{"formula": "VTi3O8", "sg": "C222", "xc": "r2SCAN", "mean atomic volume [A^3/atom]": 11.2}
{"formula": "NiFeBaSb2", "sg": "I-4m2", "xc": "r2SCAN", "magnetic moment per atom [μB per atom]": 0.00}
{"formula": "Sn3InCs5", "sg": "P21/m", "xc": "r2SCAN", "magnetic moment per atom [μB per atom]": 0.00}
{"formula": "Ba5O10H2", "sg": "C2", "xc": "r2SCAN", "bulk modulus B [GPa]": 57}